First-principles data

crystal; case; method; remark; result
4H-SiC(0001), with one H on each top Si atom; reaction Si-H* + AlMe3 → Si-AlMe2* + CH4 (ligand exchange on a hydrogen-ended surface), 0.98 nm² cell; r²SCAN+rVV10; on the hexagonally stacked one of this polytype's two terraces; "zero-point vibrational energy (ZPVE) correction to the barrier from the adsorbed state 0.00 eV; zero-point energy correction to the transition-state energy relative to the separated reactants 0.04 eV; zero-point vibrational energy (ZPVE) correction to the adsorption energy prior to reaction 0.04 eV; change in zero-point energy from isolated reactants to isolated products 0.08 eV"
θ-TaN(0001) capped by a complete NH layer in place of the next N plane; reaction N-H* + Ta(NtBu)(NEtMe)3 → N-Ta(NtBu)(NEtMe)2* + HNEtMe (first ligand exchange), 0.89 nm² cell; r²SCAN+rVV10; "crowded by its periodic images; its electronic state is in doubt"; "ZPE contribution to the surface reaction barrier E_a, referenced to the adsorbed reactant -0.15 eV; zero-point energy correction to the transition-state energy relative to the separated reactants -0.14 eV"
otherwise Cl-covered Ge(001)-2×1; reaction SiH3Cl(g) → SiH2Cl* + H* (dissociative adsorption) at the two atoms of one dimer (bare Ge and bare Ge), 2.56 nm² cell; r²SCAN+rVV10; -; "ZPE contribution to the surface reaction barrier E_a, referenced to the adsorbed reactant -0.05 eV; zero-point energy correction to the transition-state energy relative to the separated reactants -0.03 eV; ZPE contribution to the adsorption energy of the precursor state before reaction 0.02 eV; ZPE correction to the reaction energy, separated reactants → product 0.03 eV"
clean Ge(001)-(2×1) apart from the reaction site; "reaction SiH3* → SiH2* + H* (decomposition of an adsorbed fragment; the group's H moves to a surface Ge atom that is three or more bonds from its site, and its Si atom bonds to a surface Ge atom that is two bonds from its site) at the two atoms of one dimer (Ge-SiH3 and Sn-H), 2.56 nm² cell"; r²SCAN+rVV10; "a bare dimer is flat rather than buckled in some state; a structure isn't fully relaxed"; zero-point energy difference between transition state and initial state -0.11 eV